atomic O adsorbed on hydroxylated bixbyite In2O3(111), with 3.4 bridging OH per nm², coverage 0.56 per nm² by r2SCAN+rVV10 (remark: a bond of the surface opens) → closest bonding distance of adsorbate O to surface In 2.15 Å, shortest bond from adsorbate O to surface O 1.48 Å